DFT results

With r²SCAN+rVV10, we obtain for B4C (space group Cm) a static k value of 7.8. Experiment gives B4C (rhombohedral, R-3m) a static permittivity of 10.

Calculations on BaSm2ZnO5 (space group Pnma) with r²SCANh yield a static k value of 20.9. Experimentally, it has a static permittivity of 19.5 (ceramic, at microwave frequency).

Calculations on cubic strontium fluoride (space group Fm-3m) with PBE yield a static k value of 7.8. In experiments on it, the static permittivity is 6.5 (fluorite, 298 K).

With BLYP, we obtain for fluorite-type strontium chloride (space group Fm-3m) a static k value of 9.1. When it is measured, the static permittivity is 9.19 (298 K).